Calculated properties

crystal & symmetry & method & rms displacement of Li along c at 298 K [Å] & rms thermal displacement of Li atoms normal to the c axis at 298 K [Å] & rms displacement of Mn along c at 298 K [Å] & rms thermal displacement of Mn atoms normal to the c axis at 298 K [Å] & rms displacement of O along c at 298 K [Å] & rms thermal displacement of O atoms normal to the c axis at 298 K [Å] \\
\hline
LiMnO$_4$·3H$_2$O & P6$_3$mc, no. 186 & r2SCAN+rVV10 & 0.132 & 0.143 & 0.134 & 0.099 & 0.160 & 0.132 \\